* Hf₂N₂Ta in R3̄m: DFT (r2SCAN) density 14.04 g/cm³, mean distance to the nearest neighbour 2.229 Å, lattice constant a 3.183 Å, lattice constant c 22.88 Å, mean distance from the Ta site to its 6 nearest neighbours 2.209 Å
* CuGaTe₄Zn₂ in I4̄2m, -1.6% biaxial strain in the (100) plane: AM05 volume 27.2 Å³ per atom
* Hf₃MgN in Pm3̄m: N12 volume 17.1 Å³ per atom
* TiIr2Cu in I4/mmm: hybrid DFT (HSE06) density of states within about 0.2 eV of the Fermi level 0.583 states/eV per atom, mean Fermi velocity 4.846 10⁵ m/s
* BaLi₂O₄Si in I4̄2m: DFT-PBEsol bulk modulus 90 GPa
* Cl₂HfI₄Rb₂ in C2/m, +0.5% uniaxial strain along [100]: vdW-DF-cx volume 37.2 Å³ per atom
* NaInCl4 in I-4: LMBJ electron effective mass 1.34 electron masses
* MgScTi2N in P4/mmm: DFT-PBEsol bulk modulus 130 GPa
* MoN₃Ta₂ in R32, -1% uniaxial strain along [0001]: DFT (r2SCAN) density of states within about 0.2 eV of the Fermi level 0.371 states/eV per atom, energy relative to the unstrained cell 2.231 meV/atom, uniaxial stress, positive in tension -6.990 GPa
* NTi₄ in Pm3̄m: SCAN volume 14.4 Å³ per atom
* Ti2TaCu in P4/mmm: DFT-PBEsol resistivity times mean free path, ρλ (in the basal plane) 5.963 10⁻¹⁶ Ω m², resistivity times mean free path, ρλ (along c) 10.06 10⁻¹⁶ Ω m²
* As₃Ga₂In₄P₃ in P3m1: hybrid DFT (HSE06) formation energy -0.36 eV per atom
* AlO₈V₂Y in I4̄: AM05 hole mass (harmonic mean over directions) 1.673 m_e
* Ga5PAsSb3 in R3m: DFT-PBEsol bulk modulus 58 GPa
* NaCuHgSnSe4 in I-4, -1.2% biaxial strain in the (110) plane: hybrid DFT (HSE06) volume 27.4 Å³ per atom
* SnSi7 in Cm, -1.6% biaxial strain in the (001) plane: PET-OMat-S (machine-learned potential) (remark: without LO-TO splitting) highest zone-center phonon 507 cm⁻¹